First-principles data

When In substituting for Mg (site 2 of 3) in BaMg6Ag2 in P4/mmm (4.17% In) is calculated with DFT-LDA, the density of states within about 0.4 eV of the Fermi energy is 0.492 states/eV per atom.